{"formula": "InGa5PAs5", "sg": "Cm", "xc": "PBEsol", "mean electron mass [electron masses]": 0.03}
{"formula": "ZnHg3S2Se2", "sg": "C2", "xc": "r2SCAN", "remark": "doubtful: the gap is so narrow that the bands may be inverted", "mean electron mass [electron masses]": 0.03}
{"formula": "Sc₄SbAs₃O₁₂", "sg": "R3m", "xc": "r2SCAN", "mean electron mass [electron masses]": 0.95}
{"formula": "InAlGaP2As", "sg": "C2", "xc": "r2SCAN", "remark": "doubtful", "mean electron mass [electron masses]": 0.22}
{"formula": "BiSrCs", "sg": "P4/nmm", "xc": "WC", "mean electron mass [electron masses]": 0.16}
{"formula": "Bi₂Sb₂S₃Se₃", "sg": "Pmc2₁", "case": "2D slab, 2 layers", "xc": "rVV10", "mean electron mass [electron masses]": 0.29}
{"formula": "PbRaTeO₆", "sg": "P312", "xc": "PBEsol", "mean electron mass [electron masses]": 0.39}
{"formula": "CsKMoOF5", "sg": "Imm2", "xc": "PBEsol", "mean electron mass [electron masses]": 5.78}
{"formula": "Ge₆SnSe₈", "sg": "R3̄", "case": "2D slab, 2 layers", "xc": "LDA", "mean electron mass [electron masses]": 0.48}
{"formula": "ordered PbS₀.₅Se₀.₅", "case": "2D slab", "xc": "r2SCAN", "mean electron mass [electron masses]": 0.17}
{"formula": "ScSbSe₃", "sg": "P2₁/m", "xc": "GLLB-SC", "mean electron mass [electron masses]": 0.68}
{"formula": "ZnAg₂SiO₄", "sg": "I4̄", "xc": "PBEsol", "remark": "doubtful: the gap is so narrow that the bands may be inverted", "mean electron mass [electron masses]": 0.27}
{"formula": "Ge₄Zn₂O₄BrCl₃", "sg": "P1", "xc": "rev-vdW-DF2", "mean electron mass [electron masses]": 0.53}
{"formula": "RbCsTe₃", "sg": "Cmc2₁", "xc": "r2SCAN", "mean electron mass [electron masses]": 0.46}
{"formula": "Pb₅S₂SeTe₂", "sg": "C2/m", "xc": "r2SCAN", "remark": "doubtful", "mean electron mass [electron masses]": 0.16}
{"formula": "Li₈Ca₂As₃P", "sg": "Pm", "xc": "LMBJ", "remark": "doubtful", "mean electron mass [electron masses]": 0.49}